Simulation summary

According to r2SCAN meta-GGA, a (100)-oriented surface of Al1 N1 O1 Zn1 (space group No. 109) has a surface energy of 1.01 J/m².
At the G0W0@r2SCAN level, Cu4 Sn1 (space group No. 166) (start: r²SCAN) shows a lifetime of electrons at 2 eV by G0W0 of 24.2 fs, an inelastic mean free path of electrons at 2 eV by G0W0 of 20.9 nm, a lifetime of holes at 2 eV by G0W0 of 26.3 fs, an inelastic mean free path of holes at 2 eV by G0W0 of 7.1 nm and an inelastic mean free path of electrons at 5 eV by G0W0 of 4.7 nm.
According to r2SCAN+rVV10, Co1 Ir1 Rh1 S4 (space group No. 74) has a volume of 16.9 Å³ per atom.
According to r2SCAN meta-GGA, Cu1 Li1 (space group No. 191) has a density of 3.75 g/cm³, a cohesive energy of 2.65 eV/atom and a states at Fermi level of 0.298 per eV per atom.
At the r2SCAN meta-GGA level, Gd3 O6 Sc1 (space group No. 14) shows a calculated least direct gap of 4.25 eV.
According to G0W0 with spin-orbit coupling, Na1 O1 Sb1 Sr2 (space group No. 123) has a calculated band gap of 1.42 eV.
At the DFT (PBEsol) level, B2 Nb1 Sc1 (space group No. 38) shows a bulk modulus of 186 GPa.
At the r2SCAN+rVV10 level, a (010)-oriented surface of Pd2 Pt1 (space group No. 12) shows a work function of 5.08 eV.
According to r2SCAN meta-GGA, Pr23 Ru7 Tl4 (space group No. 186) has a density of 7.95 g/cm³, an energy above competing phases of 13 meV/atom and a states at Fermi level of 0.91 per eV per atom.
According to r2SCAN+rVV10, O15 Sb1 V5 (space group No. 85) has a lowest optical vibration of 61 cm⁻¹ and a highest vibration at Γ, with the longitudinal shift of 1015 cm⁻¹.
According to rev-vdW-DF2, B2 F2 O3 Sn1 (space group No. 157) has a density of 4.47 g/cm³ and an energy above competing phases of -22 meV/atom.
At the r2SCAN meta-GGA level, Cd1 In1 (space group No. 109) shows a density of 7.63 g/cm³, a cohesive energy of 1.71 eV/atom and a states at Fermi level of 0.32 per eV per atom.